First-principles data

Crystal & Space group & System & Functional & Remark & Result & observed \\
\hline
CaP & No. 189 & - & a search for surface states (r²SCAN) & - & calculated extent of unoccupied surface states into the band gap 0.00 eV; calculated extension of filled surface states into the gap from the valence band edge 0.04 eV; calculated energy range of the band gap covered by surface states 0.04 eV & - \\
ordered In₀.₂₅Al₀.₇₅P & No. 215 & Au at the Al position (Au(Al)) & the study of a defect (r²SCAN, against HSE06's band edges) & - & E_form (mid-gap Fermi level, growth conditions favoring the defect) 1.71 eV & - \\
BaMgF₄ & No. 36 & (010) slab & r2SCAN & - & E_vac − E_VBM 8.5 eV & - \\
ZrTaOs & No. 74 & (103) slab & r2SCAN & - & surface formation energy 2.8 J m-2 & - \\
LaScSb & No. 139 & - & r2SCAN & - & atomic volume 29 Å^3/atom & - \\
Hf₂Si & No. 194 & - & r2SCAN & - & enthalpy of formation -0.5 eV per atom & Hf2Si (I4/mcm): formation enthalpy -188.3 kJ/mol \\
Mg2NbN3 & Cc & (111) surface & r2SCAN & - & surface formation energy 1.8 J m-2 & - \\
Ni₂GeO₄ & No. 227 & - & HSE06 & - & HSE06 bulk modulus 207 GPa; HSE06 shear modulus G 92 GPa; modulus of elasticity (HSE06) 241 GPa & bulk modulus 203 GPa \\
Li2ZnSiO4 & Pmn21 & - & r2SCAN & - & average electron effective mass 0.47 m_0 & - \\
Ba₂V₃O₉ & No. 4 & - & r²SCAN+U+rVV10 & - & compression modulus 62 GPa & - \\
Sc3Ni4Si4 & Immm & neutral Ni vacancy, Ni-rich & r2SCAN & - & E_form 2.3 eV & - \\
Lu₂MnS₄ & No. 227 & - & r2SCAN & - & G-modulus 29 GPa; modulus of elasticity in tension 76 GPa & - \\
titanite-type CaAlSiO₄F & - & - & r2SCAN & - & electronic part of the relative permittivity at the r²SCAN level 2.78 & - \\
Zr₇ReO₁₆ & No. 1 & - & r2SCAN & - & density 6.52 g/cm3; decomposition energy (negative if stable) 77 meV per atom; E_coh 7.27 eV per atom & - \\
ordered GaSb₀.₂₅As₀.₇₅ & No. 215 & start: r²SCAN & G0W0@r²SCAN & - & lowest direct QP gap from one-shot GW starting from r2SCAN 0.90 eV; difference between the direct and fundamental band gaps (G0W0 from r2SCAN) 0.00 eV & GaSb0.25As0.75 (alloy, F-43m): band gap 1.08 eV (film, 300 K, photoemission) \\
ScNi₆Ge₄ & No. 187 & (20-21) slab & r2SCAN & on the NiGe side of (20−21), with the saddle 1.08 eV below the gas & E_a(CO₂(g) dissociative adsorption, r2SCAN) 0.00 eV & - \\
VNi₅Pt₆ & No. 65 & - & r2SCAN & - & density 15.85 g/cm3; decomposition energy (negative if stable) -10 meV per atom; E_coh 5.43 eV per atom; density of states at the Fermi level 0.84 per eV per atom & - \\
Mn₄FeGa & No. 12 & (101) slab & r2SCAN & - & E_vac − E_F 4.4 eV & - \\
La₉Sb₅O₅ & No. 85 & (001) slab & r2SCAN & on (001), N next to La, H to La and Sb & r2SCAN activation energy for dissociation of adsorbed NH₃ 1.37 eV; E_a(NH₃(g) dissociative adsorption, r2SCAN) 0.65 eV; transition-state (TS) energy for NH₃ splitting at the r2SCAN level 0.647 eV & - \\
Zr₃N & No. 194 & (10-12) slab & r2SCAN & - & surface formation energy 1.9 J m-2 & - \\
SrRh₄Sb₁₂ & No. 204 & - & r2SCAN & - & density 7.84 g/cm3; decomposition energy (negative if stable) 38 meV per atom; E_coh 3.68 eV per atom; density of states at the Fermi level 0.49 per eV per atom & - \\
Ti₂NbMo₂ & No. 166 & (0001) slab & r2SCAN & - & surface formation energy 2.4 J m-2 & - \\
ordered ZnTe₀.₅S₀.₅ & No. 122 & (110) slab & r2SCAN & on (110), next to S and Zn & E_a(H₂(g) dissociative adsorption, r2SCAN) 1.099 eV; transition-state (TS) energy for H₂ splitting at the r2SCAN level 1.10 eV; final-state energy for H₂ dissociation onto adjacent sites (r2SCAN) 0.83 eV & - \\
NaBi₂FeO₆ & No. 4 & (102) slab, slab: large & the study of adsorption in HSE06+D4 (starting from r²SCAN's structures) & - & E_ads of OH (HSE06+D4) 1.25 eV & - \\